First-principles data

## amorphous SiO2 with 4.1 OH per nm², surface O atom (bonded to H and Si, and to B of the adsorbate; donating an H bond to O; 0.2 Å below the adsorbate-free surface's top heavy atom) beside intact adsorbed BCl3, coverage 0.69 per nm²
HSE06 ΔSCF on r²SCAN+rVV10 geometries results
remark: its lab check passed, but had no case like this; one small patch, and a learned potential made the glass; the surface is metastable, as it has a lower form
BE(O 1s) relative to E_vac of the surface prior to adsorption (single-line experimental calibration): 539.69 eV
ΔBE(O 1s) vs. the substrate peak: 1.52 eV